MACE-MPA-0 (machine-learned potential) gives monoclinic Rb<sub>2</sub>H<sub>4</sub>AsPO<sub>8</sub> [C2] (remark: without LO-TO splitting) a highest-frequency Γ mode without LO–TO splitting of 2495 cm-1.
GW (G0W0 from PBE) gives triclinic C<sub>4</sub>Cl<sub>4</sub>S<sub>3</sub> [P-1] (pressure: 2 GPa) a computed smallest valence-to-conduction band gap at the same k-point of 4.067 eV.